ordered Cs0.25Rb0.75GdTe2 (No. 166) by HSE06 → me* 0.47 m0
CaGeTe2 (P4/mmm) by PBEsol → me* 0.09 m0
LiBi4Nb3O14 (C2/c) by PBEsol → me* 1.22 m0
Sr3Sb2O8 (No. 166), (0001)-plane biaxial strain: -2% by r2SCAN → me* 0.40 m0
C8H8I4 (No. 14), +2% axial strain in the [010] direction by HSE06+D3(BJ) → me* 1.70 m0
AgAl2AsSe2 (I-4m2) by r2SCAN → me* 0.19 m0
PbHg3SSe3 (P3m1) by r2SCAN → me* 0.08 m0
B4SbAsP2 (Pm), +1.5% shear strain between [010] and [001] by HSE06 → me* 0.30 m0